Calculated properties

1. In4AlAs5 (Cm), -1.5% uniaxial strain along [010]: PBEsol ΔE vs. the undeformed cell 1.516 meV per atom, uniaxial stress (+ tensile, − compressive) -1.190 GPa
2. Hf4Al2CN (P-3m1): PBE DOS near E_F (about ±0.2 eV) 0.350 states/eV per atom
3. CdI2-type SnSe2, at 4 GPa: LDA (remark: without LO-TO splitting) maximum zone-center phonon frequency (no LO-TO splitting) 242 cm-1
4. ZnTe, -1.5% (001) biaxial strain, out-of-plane dimension fixed: PBE calculated smallest direct gap 1.225 eV; vs expt.: unstrained ZnTe (zincblende, F-43m): band gap 2.3 eV
5. WSeTe, ultrathin sheet: PBEsol m_h* (harmonic average over directions) 0.444 m_0
6. CoNi3GeSi3 (Pm), +1% (010) biaxial strain: MACE-MPA-0 (machine-learned potential) ΔE vs. the undeformed cell 0.891 meV per atom, direction-averaged in-plane stress σ_ip (positive for tension) 1.159 GPa
7. corundum-type Mg4Ta2O9, +1.2% (11-20) biaxial strain: HSE06@PBE calculated electronic band gap 6.2 eV
8. RbCuFeF6 (C2/c): PBE+U unit cell dimension a 10.11 angstrom, cell parameter along the b axis 10.81 angstrom, lattice parameter c 7.103 angstrom, β (conventional cell) 131.5 deg